DFT results

Within r2SCAN, an unsupported nanowire of diameter 0.65 nm with its axis along [111], made of AlNi [#221] (modeled as a periodic Al7Ni7 cell of 14 atoms) is found to have an average change in bond distances from the unrelaxed bulk cut to the optimized geometry of -2.4 % and a max. NW cross-sectional width (nucleus to nucleus) of 4.6 Å.
Within r2SCAN, a free-standing 0.8 nm diameter [110] nanowire of NbAs [I41md] (14 atoms per repeat, as Nb7As7) (remark: partly reconstructed from the ideal cut) is found to have an average change in bond distances from the unrelaxed bulk cut to the optimized geometry of 3.3 % and a max. NW cross-sectional width (nucleus to nucleus) of 7.3 Å.
An unsupported nanowire of diameter 0.42 nm with its axis along [001], made of IrSi [#62] (modeled as a periodic Ir3Si3 cell of 6 atoms) was studied in r2SCAN (remark: partly reconstructed from the ideal cut; magnetic here, unlike the bulk, perhaps spuriously), where its average change in bond distances from the unrelaxed bulk cut to the optimized geometry equals -6.3 % and its max. NW cross-sectional width (nucleus to nucleus) equals 3.2 Å.
A free-standing 0.76 nm diameter [100] nanowire of TiSi [Pnma] (20 atoms per repeat, as Ti10Si10) was studied in r2SCAN (remark: magnetic here, unlike the bulk, perhaps spuriously), where its average change in bond distances from the unrelaxed bulk cut to the optimized geometry equals -0.7 % and its max. NW cross-sectional width (nucleus to nucleus) equals 6.2 Å.
Within r2SCAN, an unsupported nanowire of diameter 1.91 nm with its axis along [001], made of Al2Cu [#140] (modeled as a periodic Al64Cu32 cell of 96 atoms) is found to have an average change in bond distances from the unrelaxed bulk cut to the optimized geometry of -0.3 % and a max. NW cross-sectional width (nucleus to nucleus) of 17.8 Å.
Within r2SCAN, a free-standing 0.56 nm diameter [111] nanowire of Ag [Fm-3m] (10 atoms per repeat) (remark: partly reconstructed from the ideal cut) is found to have an average change in bond distances from the unrelaxed bulk cut to the optimized geometry of -1.6 % and a max. NW cross-sectional width (nucleus to nucleus) of 4.5 Å.
An unsupported nanowire of diameter 0.98 nm with its axis along [100], made of TaP [#109] (modeled as a periodic Ta8P8 cell of 16 atoms) was studied in r2SCAN (remark: magnetic here, unlike the bulk, perhaps spuriously), where its average change in bond distances from the unrelaxed bulk cut to the optimized geometry equals -1.1 % and its max. NW cross-sectional width (nucleus to nucleus) equals 9.1 Å.
An unsupported nanowire of diameter 0.99 nm with its axis along [0001], made of Ru [#194] (24 atoms per period) was studied in r2SCAN (remark: magnetic here, unlike the bulk, perhaps spuriously), where its average change in bond distances from the unrelaxed bulk cut to the optimized geometry equals -1.7 % and its max. NW cross-sectional width (nucleus to nucleus) equals 8.0 Å.
An unsupported nanowire of diameter 0.44 nm with its axis along [100], made of W [#229] (3 atoms per period) was studied in r2SCAN (remark: magnetic here, unlike the bulk, perhaps spuriously), where its average change in bond distances from the unrelaxed bulk cut to the optimized geometry equals -8.0 % and its max. NW cross-sectional width (nucleus to nucleus) equals 2.4 Å.
Within r2SCAN, a free-standing 0.97 nm diameter [10-10] nanowire of WC [P-6m2] (36 atoms per repeat, as W18C18) is found to have an average change in bond distances from the unrelaxed bulk cut to the optimized geometry of -2.8 % and a max. NW cross-sectional width (nucleus to nucleus) of 8.9 Å.
An unsupported nanowire of diameter 0.44 nm with its axis along [111], made of ZrN [#225] (modeled as a periodic Zr5N5 cell of 10 atoms) was studied in r2SCAN (remark: magnetic here, unlike the bulk, perhaps spuriously), where its average change in bond distances from the unrelaxed bulk cut to the optimized geometry equals -10.3 % and its max. NW cross-sectional width (nucleus to nucleus) equals 3.4 Å.
Within r2SCAN, a free-standing 1.55 nm diameter [110] nanowire of Al3Sc [Pm-3m] (64 atoms per repeat, as Al48Sc16) is found to have an average change in bond distances from the unrelaxed bulk cut to the optimized geometry of -0.2 % and a max. NW cross-sectional width (nucleus to nucleus) of 14.7 Å.